* NiAl$_3$ (R$\bar{3}$m), (11$\bar{2}$0) slab, 4.3 Å thick film: PBE mean distance to the nearest neighbour 2.520 Å, distance between the film's outermost nuclei 2.910 Å, shortest distance between two atoms 2.391 Å
* Ir$_2$NiSi$_6$ (I4/mmm), (100) slab, 3.9 Å thick film: r2SCAN (remark: doubtful) density of states within about 0.2 eV of the Fermi level 0.397 states/eV per atom
* Ta2AsP (Imm2), (010) surface, 6.7 Å film: optB88-vdW (remark: doubtful) density of states within about 0.2 eV of the Fermi level 0.453 states/eV per atom
* YGaAlN$_3$ (Imm2): PET-OMat-S (machine-learned potential) volume 11 Å³/atom
* ordered Hf$_{0.5}$Zr$_{0.5}$H$_2$ (C2/m), (010) slab, 5.3 Å thick film: PET-OMat-S (machine-learned potential) surface energy 1.5 J/m2
* K4Zn3CdO6 (P1): PBE+D3(BJ) energy of formation -1.4 eV/atom
* δ′-NbN (P6$_3$/mmc), neutral niobium monovacancy, 36-atom host supercell, N-rich regime: PBEsol defect formation energy -0.4 eV
* ordered Sb$_2$S$_{1.5}$Se$_{1.5}$ (Pm), neutral sulfur monovacancy (site 2 of 6), relative to the pure elements, supercell of 40 atoms: rev-vdW-DF2 defect formation energy 1.8 eV